DFT results

When the nearest metal to an H on metal at an O vacancy holding two H (charge +2) in amorphous Ga-Zn mixed oxide with a molar Ga-to-Zn ratio of 1:2 is calculated with HSE06 on r2SCAN geometries (remark: such values missed their lab check; a learned potential made the glass), the arithmetic mean of the unsigned ⁷¹Ga quadrupole couplings C_Q (eQV_zz/h) at 4 such gallium sites is 17.3 MHz, the min abs(C_Q) of ⁷¹Ga for 4 sites with Ga as that atom is 12.4 MHz, the largest magnitude of the ⁷¹Ga quadrupole coupling constant C_Q over 4 sites where the metal is Ga is 20.6 MHz and the standard deviation (1σ) of the magnitude of the ⁷¹Ga quadrupolar coupling constant C_Q over 4 sites where that atom is Ga is 3.5 MHz.

When a metal with a share of the trapped electrons at interstitial H (charge -1; with two electrons trapped on metals) in amorphous InGaZnO4 quenched at 3 K/ps is calculated with r²SCAN (remark: such values missed their lab check; a learned potential made the glass; some sites may ionize in a larger cell; most sites include a lasting rearrangement of the glass; most sites are probably less stable than at charge +1), the largest magnitude of the ⁷¹Ga quadrupole coupling constant C_Q over 11 sites where the metal is Ga is 28.5 MHz and the standard deviation (1σ) of the magnitude of the ⁷¹Ga quadrupolar coupling constant C_Q over 11 sites where that atom is Ga is 6.5 MHz.

We ran r²SCAN on a metal with a share of the trapped electrons at an O vacancy holding one H (charge -1; with two electrons trapped on metals) in amorphous indium gallium zinc oxide with an atomic ratio of In:Ga:Zn = 10:1:1 (remark: such values missed their lab check; a learned potential made the glass; most sites may ionize in a larger cell; some sites aren't minima in HSE06; some sites include a lasting rearrangement of the glass; most sites are probably less stable than at charge +1) and found that its arithmetic mean of the unsigned ⁷¹Ga quadrupole couplings C_Q (eQV_zz/h) at 7 such gallium sites is 20.8 MHz, its min abs(C_Q) of ⁷¹Ga for 7 sites with Ga as that atom is 12.9 MHz, its largest magnitude of the ⁷¹Ga quadrupole coupling constant C_Q over 7 sites where the metal is Ga is 52.4 MHz and its standard deviation (1σ) of the magnitude of the ⁷¹Ga quadrupolar coupling constant C_Q over 7 sites where that atom is Ga is 14.1 MHz.